Calculations on the reaction SiH4(g) → SiH3* + H* (dissociative adsorption) at two bonded surface atoms (bare Ge and bare Ge) on H-covered Ge(110) surface, apart from the reacting sites (periodic surface cell, 1.36 nm²) with r²SCAN+rVV10 yield a R(Si-Ge) in the transition-state geometry, new bond of 2.83 Å, a R(H-Ge) in the transition-state geometry, new bond of 1.65 Å, a d(Si–H) at the TS (bond cleaved) of 1.82 Å and a lower bound on the imaginary vibrational wavenumber of the transition state of 292 1/cm.
With r²SCAN+rVV10, we obtain for the reaction SiH4(g) → SiH3* + H* (dissociative adsorption) at two neighbouring rebonded atoms at a step's foot (bare Ge and bare Ge) on otherwise H-passivated Si(001)-2×1 surface with rebonded SB steps (periodic surface cell, 4.73 nm²) a R(Si-Ge) in the transition-state geometry, new bond of 3.03 Å, a R(H-Ge) in the transition-state geometry, new bond of 1.96 Å, a d(Si–H) at the TS (bond cleaved) of 1.59 Å and a lower bound on the imaginary vibrational wavenumber of the transition state of 82 1/cm.